Calculated properties

ωB97M-V//ωB97X-D3(BJ) predicts that gaseous InF2Cl (name: chlorodifluoroindium) (remark: not checked against measurements) has a vertical ionisation energy (VIE) of 12.54 eV, an AIE of 11.73 eV, an electron affinity at the fixed neutral geometry of 1.23 eV, an EA_ad of 2.44 eV and an anion vertical electron detachment energy (VEDE) of 3.52 eV. optB88-vdW//rev-vdW-DF2 gives the elementary step MoO(CH₃)Cl₂* + H* → MoOCl₂* + CH₄* on Mo(110) (remark: the same calculation in rev-vdW-DF2 missed its lab check; a bond is so stretched that an adsorbate may be little more than its pieces; a lower path, on which other bonds change too, may exist; the barrier may be far too high, as the path may not begin at the reactant's lowest pose; further bonds break past the saddle) an activation barrier with respect to the separately adsorbed reactants of 1.60 eV. RPBE//rev-vdW-DF2 gives HI adsorbed on Si-terminated ZrSi2(021) (axes c < a < b) (remark: the same calculation in rev-vdW-DF2 missed its lab check) an adsorption energy (negative values indicate binding) of 0.02 eV. DD-PBE0 on HSE06 geometries predicts that a gallium-site vacancy (V_Ga) in IGZO [P2/m] (Ga and Zn ordered in rows, charge 0, spin 1/2, about C1 symmetry, nucleus: In with 6 O at 2.15 to 2.22 Å, 3.88 Å from the atom with the most spin) (remark: the state is in doubt) has an indium-115 quadrupole coupling constant eQV_zz/h of 191 MHz and a spin-up minus spin-down electron count in the atom's Voronoi cell of 0.000 electrons. r2SCAN gives Nb-doped InGaZnO₄ (R3m, 25% of Zn sites substituted, 3.1×10²¹ cm⁻³) (crystalline, Ga and Zn in distinct layers, ordered neutral dopants, lattice constants fixed at pristine r2SCAN values, SOC neglected) (remark: not checked against measurements; the valence band edge is ill-defined) a mean energy of the second-lowest majority-spin Nb d level in the conduction band (above the valence band edge) of 5.00 eV, a bottom of the second-lowest majority-spin Nb d level in the conduction band (above the valence band edge) of 4.65 eV, a top of the second-lowest majority-spin Nb d level in the conduction band (above the valence band edge) of 5.23 eV, a filling of the second-lowest majority-spin Nb d level in the conduction band of 0.0 % and a share on Nb of the second-lowest majority-spin Nb d level in the conduction band of 54 %. r2SCAN+rVV10 predicts that the reaction Hf(C2H5)2* + F* + Zn(C2H5)2(g) → Hf(C2H5)3* + ZnF(C2H5)(g) at a top Hf atom (originally bonded to already come out onto the surface, 6.3 Å from its site, and has 6 F) on fluorinated monoclinic HfO2(-111), with 18.3 F per nm² (in a rebuilt form of the surface, 1.31 nm² cell) (remark: not checked against measurements; the surface has many rebuilt forms, and lower ones may exist; the surface is metastable, as it has a lower form) has an energy change on ligand uptake of 1.29 eV. r2SCAN gives a Ga atom (neighbours O at 1.91, 1.93, 2.03 and 2.04 Å; H at 1.75 Å; nearest metal In at 2.95 Å; 1.58 Å from the defect) at an O vacancy holding one H (charge 0; as H on metal; the missing O was bonded to 2 In and 1 Ga; nearest metals Ga at 1.6 Å, In at 1.8 Å, In at 3.2 Å, Ga at 3.2 Å and Zn at 3.5 Å) in amorphous InGaZnO_x (In/Ga/Zn molar ratio 2/1/2) (remark: not checked against measurements; a learned potential made the glass; this method's Ga and In couplings were 30 to 70% too small in two measured radicals; the isotropic part lacks core polarization; this form is never the stable one in HSE06) an isotropic hyperfine coupling a_iso of gallium-69 of -64.0 MHz, a ⁶⁹Ga hyperfine tensor principal component with the smallest absolute value of -38.0 MHz, a ⁶⁹Ga HFC tensor principal value of intermediate magnitude of -76.0 MHz and a largest-magnitude principal component of the gallium-69 hyperfine interaction of -77.0 MHz. LDA predicts that the Sr₂TiO₄ member of the Ruddlesden-Popper homologous series ((001) epitaxial film at a biaxial misfit strain of +2%, I4/mmm phase) (remark: not checked against measurements) has a calculated electronic band gap of 1.87 eV.